{"compound": "atomic O adsorbed on H-covered Ru(0001) (1 ML H in fcc sites)", "system": "coverage of 0.99 × 10¹⁴ cm⁻²", "method": "vdW-DF2", "remark": "at best metastable, as a reacted form is lower in r2SCAN+rVV10; a bond of the surface opens", "shortest bond from adsorbate O to surface Ru [Å]": 2.02}
{"compound": "HCOOH adsorbate on a clean RuO2(110) substrate", "system": "adsorbed without dissociation, 0.85/nm²", "method": "vdW-DF2", "remark": "at best metastable, as a reacted form is lower in r2SCAN+rVV10", "shortest bond from adsorbate O to surface Ru [Å]": 2.20}